DFT results

BaFBr (space group P4/nmm) (on the lattice of SrFBr) was studied in r²SCAN, where its mean NN distance equals 2.787 Å and its mean Ba-site bond distance (CN = 4) equals 2.574 Å.

Li₃SbSe₄ (space group I4̄2m) (at the lattice parameters of Li₃SbS₄) was studied in r²SCAN, where its mean NN distance equals 2.402 Å and its mean Se-site bond distance (CN = 4) equals 2.420 Å.

Within r2SCAN+rVV10, SnMoS₄ (space group Cm) (at the lattice parameters of SnMoSe₄) is found to have a mean NN distance of 2.462 Å and an average distance from the S site to its first coordination shell of 2.512 Å.

Cu₂CdSiSTe₂Se (space group Cm) (+2.4% shear, axes [100] and [010]) was studied in HSE06, where its mean NN distance equals 2.373 Å, its shortest Cd–neighbor distance in the first coordination shell equals 2.659 Å and its maximum first-shell bond length around cadmium equals 2.788 Å.

VNbAs2P2 (space group Cm) (on the lattice of TaNbAs2P2) was studied in r²SCAN, where its mean NN distance equals 2.530 Å and its mean V-site bond distance (CN = 11) equals 2.782 Å.

Pt₂Al (space group Fm3̄m) (at the lattice parameters of Au₂Al) was studied in r²SCAN, where its mean NN distance equals 2.615 Å and its mean Pt-site bond distance (CN = 4) equals 2.615 Å.

SrCuSn (space group P6₃/mmc) (at the lattice parameters of SrCuGe) was studied in r²SCAN, where its mean NN distance equals 2.721 Å and its mean Sn-site bond distance (CN = 3) equals 2.405 Å.

Within r²SCAN, RuRh₇ (space group Fm3̄m) (at the lattice parameters of RuPt₇) is found to have a mean NN distance of 2.772 Å and a mean Rh-site bond distance (CN = 12) of 2.772 Å.

Pd₂In₃ (space group P3̄m1) (uniaxially strained by +2% along [112̄0], zero transverse strain) was studied in r²SCAN, where its mean NN distance equals 2.762 Å, its shortest In–neighbor distance in the first coordination shell equals 2.761 Å and its maximum first-shell bond length around indium equals 3.325 Å.

YAlSbAsO₈ (space group I4̄m2) (at the lattice parameters of YScSbAsO₈) was studied in r²SCAN, where its mean NN distance equals 1.861 Å and its mean Al-site bond distance (CN = 4) equals 2.057 Å.

Within r²SCAN, SrCaYAgSe₄ (space group P2/m) ((001)-plane biaxial strain: +1.6%, cell clamped out of plane) is found to have a mean NN distance of 2.944 Å, a shortest Se–neighbor distance in the first coordination shell of 2.880 Å and a maximum first-shell bond length around selenium of 3.126 Å.

calcium magnesium oxide (space group Pmmn) ((001)-plane biaxial strain: +2.4%, cell clamped out of plane) was studied in r²SCAN, where its mean NN distance equals 2.205 Å, its shortest Ca–neighbor distance in the first coordination shell equals 2.330 Å and its maximum first-shell bond length around calcium equals 2.411 Å.

Within r²SCAN, Na₃MoO₃F₃ (space group R3) ((0001)-plane biaxial strain: -4.5%, cell clamped out of plane) is found to have a mean NN distance of 1.983 Å, a shortest Na–neighbor distance in the first coordination shell of 2.157 Å and a maximum first-shell bond length around sodium of 2.366 Å.

AuCu2PSe4 (space group I-42m) (on the lattice of AgCu2PSe4) was studied in r²SCAN, where its mean NN distance equals 2.356 Å and its mean Au-site bond distance (CN = 4) equals 2.626 Å.

Within r²SCAN, KInSe₂ (space group P3̄m1) (at the lattice parameters of KScSe₂) is found to have a mean NN distance of 2.889 Å and a mean In-site bond distance (CN = 6) of 2.764 Å.

iron monoboride (space group Pnma) (at the lattice parameters of VB) was studied in r²SCAN, where its mean NN distance equals 1.989 Å and its mean Fe-site bond distance (CN = 7) equals 2.244 Å.

Ba2CN2Cl2 (space group C2/m) (on the lattice of Sr2CN2Cl2) was studied in r²SCAN, where its mean NN distance equals 2.124 Å and its mean Ba-site bond distance (CN = 3) equals 2.657 Å.

ordered Mg₀.₂₅Zn₀.₇₅S (space group P4̄m2) (at the lattice parameters of CdZn₃S₄) was studied in r²SCAN, where its mean NN distance equals 2.375 Å and its mean Mg-site bond distance (CN = 4) equals 2.453 Å.

ZnIn₂ (space group Cmmm) (at the lattice parameters of MgIn₂) was studied in r²SCAN, where its mean NN distance equals 3.011 Å and its mean Zn-site bond distance (CN = 12) equals 3.201 Å.

Li₃RhO₄ (space group Cmmm) ((010)-plane biaxial strain: +2%, cell clamped out of plane) was studied in HSE06, where its mean NN distance equals 1.954 Å, its shortest Li–neighbor distance in the first coordination shell equals 1.991 Å and its maximum first-shell bond length around lithium equals 2.268 Å.

Within HSE06, pentalithium gallate (space group P2/m) (at the lattice parameters of Li₅InO₄) is found to have a mean NN distance of 1.942 Å and a mean Ga-site bond distance (CN = 6) of 2.116 Å.

Within r2SCAN+D3(BJ), Sc₂GeS₄ (space group R3̄m) (at the lattice parameters of Sc₂GeSe₄) is found to have a mean NN distance of 2.465 Å and a mean S-site bond distance (CN = 3) of 2.470 Å.

molybdenum disulfide (space group R3m) (at the lattice parameters of MoSe₂) was studied in r2SCAN+rVV10, where its mean NN distance equals 2.440 Å and its mean S-site bond distance (CN = 3) equals 2.440 Å.

Within r²SCAN, In₂GaAsBi₂ (space group Cm) (at the lattice parameters of In₂GaAsSb₂) is found to have a mean NN distance of 2.793 Å and a mean Bi-site bond distance (CN = 6) of 3.035 Å.

LaLiZn₂Al (space group Imm2) (at the lattice parameters of LaPdZn₂Al) was studied in r²SCAN, where its mean NN distance equals 2.695 Å and its mean Li-site bond distance (CN = 5) equals 2.585 Å.

Within r²SCAN, CaNi2Al (space group R-3m) (on the lattice of CaNi2Ga) is found to have a mean NN distance of 2.487 Å and a mean Al-site bond distance (CN = 6) of 2.390 Å.

Within r²SCAN, ordered Mg₀.₅Zn₀.₅O (space group P3̄m1) (uniaxially strained by +1% along [0001], zero transverse strain) is found to have a mean NN distance of 2.120 Å, a shortest O–neighbor distance in the first coordination shell of 2.101 Å and a maximum first-shell bond length around oxygen of 2.148 Å.

BaZnPt2O6 (space group Amm2) was studied in r²SCAN, where its mean NN distance equals 2.083 Å, its unit cell dimension a equals 7.565 Å and its unit-cell edge length b equals 3.217 Å.

ZnGeO3 (space group Amm2) (+3% uniaxial strain along [010], other dimensions held) was studied in r²SCAN, where its mean NN distance equals 1.817 Å, its shortest Zn–neighbor distance in the first coordination shell equals 2.040 Å and its maximum first-shell bond length around zinc equals 2.131 Å.

manganese metasilicate (space group R3̄) ((0001)-plane biaxial strain: +1.6%, cell clamped out of plane) was studied in HSE06, where its mean NN distance equals 1.849 Å, its shortest O–neighbor distance in the first coordination shell equals 1.792 Å and its maximum first-shell bond length around oxygen equals 2.080 Å.

Within r²SCAN, ScRh₃B₂ (space group P6/mmm) (at the lattice parameters of YRh₃B₂) is found to have a mean NN distance of 2.355 Å and a mean Sc-site bond distance (CN = 20) of 3.113 Å.

NaSbSe₃ (space group C2/m) (at the lattice parameters of NaPSe₃) was studied in HSE06, where its mean NN distance equals 2.557 Å and its mean Sb-site bond distance (CN = 4) equals 2.505 Å.